Formula	Symmetry	Functional	Stiffness matrix element C44 [GPa]	Maximum zone-centre vibrational frequency of the computational cell [cm⁻¹]	ν_VRH	Polycrystalline longitudinal sound velocity [km/s]	Transverse acoustic velocity v_T in polycrystalline form [km/s]	θ_D from elastic constants [K]
YFeNi3Pt	P-6m2	SevenNet-0 (machine-learned potential)	47.06	288.9	0.348	4.796	2.313	314.7